DFT results

When polar orthorhombic (Pca21) ZrO2 with Ca on 3.12% of the cation sites and compensating vacancies on 1.56% of the O sites ((111) film at 0% biaxial strain, one quasi-random Zr31CaO63 cell) is calculated with HSE06 on r2SCAN+rVV10 geometries (remark: not checked against measurements), the theoretical electronic band gap (counting any defect levels) is 5.02 eV.

When aqueous [Fe(NH3)3(OH)(H2O)]⁺ (trigonal bipyramidal, quintet) is calculated with ωB97M-V/SMD//B3LYP-D4 with no outer waters, the Fe charge in Knizia's intrinsic atomic orbital scheme is 1.36 e, the average IAO charge per NH3 ligand is 0.12 e, the hydroxo ligand charge q(OH) from IAO population analysis is -0.77 e, the IAO charge on the water ligand is 0.06 e, the net atomic charge of the most positive H from IAO population analysis is 0.424 e and the Fe atomic spin density is 3.75.